Crystal	Symmetry	Case	Method	Remark	Surface energy σ [J/m2]
AlLa$_6$Te$_2$(10$\bar{1}$0) surface	P$\bar{6}$2m, hexagonal	slab thickness = 22.4 Å	PET-MAD-S 1.6 (machine-learned potential)	-	0.52
Si3CSn2	Cm	(010) surface, 5.8 Å film	MS1	doubtful: it includes the strain energy of another functional's geometry	1.12